- H-terminated Si(100)-(2×1) (one H per dimer atom), those unreacted Si-H bonds that were held in place (4 per cell) around the step Si-H* + RuCp2 → Si-Ru(C5H5)* + CpH, cell area 1.2 nm²: finite-field PBEsol (remark: not checked against measurements; the product may have lower forms; each bond is taken as a local mode) combined infrared band strength of their stretches following the step, for polarisation normal to the surface 36 km/mol
- aminated monoclinic HfO2(001) covered with bridging NH2 (3.8 per nm²) and bridging OH (3.8 per nm²), those unreacted N-H bonds that were held in place (6 per cell) around the step N-H* + SiMe3(NMe2) → N-SiMe3* + HNMe2, cell area 1.1 nm²: finite-field PBEsol (remark: not checked against measurements; each bond is taken as a local mode) total infrared stretching intensity before the reaction step, polarised perpendicular to the surface 13 km/mol
- α-cristobalite SiO2(101) with 4.9 single silanols per nm², those unreacted O-H bonds that were held in place (3 per cell) around the step O-SiMe3* + ZrCl4 → O-ZrCl3* + SiMe3Cl (earlier: SiMe3(NMe2) binds at O-H and loses NMe2 as HNMe2), 1.6 nm² cell: finite-field PBEsol (remark: not checked against measurements; the product may have lower forms; each bond is taken as a local mode) combined infrared band strength of their stretches following the step, for polarisation normal to the surface 30 km/mol